Computed values

When a surface Ru atom (bonded to 9 Ru, and to Cl of the adsorbate; level with the adsorbate-free surface's top heavy atom; one of 6 alike) beside reacted SOCl2 (split into OS (on Ru) and 2 × Cl (on Ru)) on clean Ru(0001) (adsorbed at an areal density of 0.99/nm²) is calculated with r2SCAN ΔSCF on r2SCAN+rVV10 geometries (remark: other products may be lower), the core-level Ru 3d5/2 binding energy (from the Fermi level, calibrated to one measured line) is 279.72 eV, the core-level Ru 3d5/2 binding-energy shift (relative to the substrate's own line) is -0.27 eV, the initial-state part of the Ru 3d5/2 shift (relative to the substrate's own line) is -0.21 eV and the final-state (screening) part of the Ru 3d5/2 shift (relative to the substrate's own line) is -0.06 eV.
We ran r2SCAN ΔSCF on r2SCAN+rVV10 geometries on a surface Ru atom (bonded to 6 Al and 4 Ru, and to Cl of the adsorbate; level with the adsorbate-free surface's top heavy atom; one of 3 alike) beside reacted MoOCl4 (split into Cl3MoO (on Al and Ru) and Cl (on Al and Ru)) on clean RuAl(110) (adsorbed at an areal density of 1.00/nm²) (remark: its lab check passed, but had no case like this; its calibration, in a metal, may not carry over; other products may be lower) and found that its core-level Ru 3d5/2 binding energy (from the Fermi level, calibrated to one measured line) is 278.62 eV.